DFT results

EuGe2-type CaSi2 (P-3m1), (11-20) surface, 3.9 Å film; PBEsol; average DOS within approximately ±0.2 eV of the Fermi level: 0.354 states/eV per atom
SnO, In-for-Sn substitution (InSn) in a sheet, 5.56% In doping; PBEsol; thickness excluding van der Waals radii: 2.374 Å; mean dopant-site bond length (CN = 4): 2.211 Å; ΔA_atom/A_atom: 0.507 %